Calculated properties

We ran r²SCAN ΔSCF on r²SCAN+rVV10 geometries on a surface Ge atom (bonded to 3 Ge, and to N of the adsorbate; 0.4 Å below the adsorbate-free surface's top heavy atom) beside the adsorbed product of the step SiMe3(NMe2) → SiMe3* + NMe2* on bare Ge(100), with buckled dimers (p(2×2)) (coverage 0.78 per nm²) (remark: its lab check passed, but had no case like this; a 3p hole stands in for the 3d one; the product may have lower forms) and found that its binding energy E$_b$ of the germanium 3d5/2 level with respect to the vacuum level of the surface without adsorbates (calibrated to one measured line) is 33.95 eV, its Ge 3d5/2 BE shift from the substrate signal is 0.15 eV, its Ge 3d5/2 CLS in the initial-state approximation, relative to the substrate peak is -0.07 eV and its core-hole screening contribution to the Ge 3d5/2 BE shift relative to the substrate signal is 0.22 eV.